Simulation summary

amorphous HfO₂ on single-layer MoS₂, model's only S atom bonded to three Mo and one Hf in the monolayer MoS2 in a stack / PBEsol on HSE06+D3(BJ) geometries (remark: atoms' shifts narrowly missed their lab check; one small model of the interface) / initial-state S 2p binding-energy shift (relative to the mean line inside the monolayer MoS2) 0.30 eV